{"formula": "rhombohedral Na3MnH6", "sg": "R-3", "case": "(11-20) plane strained biaxially by -1.2%", "xc": "r2SCAN", "net magnetic moment [μB/atom]": 0.20}
{"formula": "monoclinic Ba2RuCdO6", "sg": "C2/m", "xc": "r2SCAN", "net magnetic moment [μB/atom]": 0.20}
{"formula": "tetragonal CrN", "sg": "I4/mmm", "xc": "HSE06", "net magnetic moment [μB/atom]": 0.00}
{"formula": "L10 MnPd", "xc": "HISS", "net magnetic moment [μB/atom]": 0.00}
{"formula": "tetragonal Ti3Cu4", "sg": "I4/mmm", "case": "(001) plane strained biaxially by -1%", "xc": "r2SCAN", "net magnetic moment [μB/atom]": 0.07}
{"formula": "orthorhombic MgCuZn3O5", "sg": "Imm2", "xc": "PBEsol", "net magnetic moment [μB/atom]": 0.10}
{"formula": "ErCu4Zn", "sg": "F-43m", "case": "on the lattice of ScCu4Zn", "xc": "LDA+U", "net magnetic moment [μB/atom]": 0.49}
{"formula": "rhombohedral ZnCrF6", "sg": "R-3", "case": "under uniaxial strain of +2.4% in the [0001] direction, other dimensions fixed", "xc": "PBEsol+U", "net magnetic moment [μB/atom]": 0.25}
{"formula": "tetragonal Mn3FeAl4", "sg": "P4/mmm", "xc": "PBEsol+SOC", "net magnetic moment [μB/atom]": 0.75}
{"formula": "hexagonal FeCN2", "sg": "P-6m2", "xc": "optPBE-vdW", "net magnetic moment [μB/atom]": 0.00}
{"formula": "MnHfO3", "sg": "R-3", "case": "on the lattice of MnPtO3", "xc": "vdW-DF-cx", "net magnetic moment [μB/atom]": 0.00}
{"formula": "rhombohedral RbCrF6", "sg": "R-3", "case": "(0001) plane strained biaxially by -3.6%", "xc": "r2SCAN+SOC", "net magnetic moment [μB/atom]": 0.12}
{"formula": "trigonal Co3Ag2Ru3", "sg": "P3m1", "case": "constrained to the Co3Ag2Cu3 lattice", "xc": "r2SCAN+rVV10", "net magnetic moment [μB/atom]": 0.80}
{"formula": "monoclinic V2PtS4Se2", "sg": "C2/m", "xc": "r2SCAN+D3(BJ)", "net magnetic moment [μB/atom]": 0.25}
{"formula": "rhombohedral GdScO2", "sg": "R-3m", "xc": "r2SCAN", "net magnetic moment [μB/atom]": 1.75}
{"formula": "rhombohedral Lu2FeZnO6", "sg": "R-3", "xc": "PBEsol+SOC", "net magnetic moment [μB/atom]": 0.20}
{"formula": "L12 TiCo3", "sg": "Pm-3m", "case": "-2.4% biaxial strain in the (110) plane", "xc": "WC", "net magnetic moment [μB/atom]": 0.17}
{"formula": "L10 IrMn", "sg": "P4/mmm", "case": "uniaxial strain ∥ [001]: +0.75%", "xc": "vdW-DF-C09", "net magnetic moment [μB/atom]": 0.00}
{"formula": "MnSi2", "sg": "P6422", "xc": "MS-PBEl", "net magnetic moment [μB/atom]": 0.33}
{"formula": "tetragonal Pb2FeNbO6", "sg": "P4/mmm", "xc": "mBEEF", "net magnetic moment [μB/atom]": 0.49}
{"formula": "orthorhombic CoCuPd8", "sg": "Cmmm", "case": "6 GPa", "xc": "LDA", "net magnetic moment [μB/atom]": 0.38}
{"formula": "marcasite CoS2", "xc": "HSE06", "net magnetic moment [μB/atom]": 0.33, "observed": "CoS2 (pyrite, Pa-3): saturation moment per atom = 0.27 μB (given as unpaired electrons per Co, saturation magnetization)"}
{"formula": "Sc5Co4Pt", "sg": "P4/mmm", "xc": "HSE06", "net magnetic moment [μB/atom]": 0.12}
{"formula": "tetragonal WPt2Ni", "sg": "I4/mmm", "case": "constrained to the TaPt2Ni lattice", "xc": "TPSS", "net magnetic moment [μB/atom]": 0.00}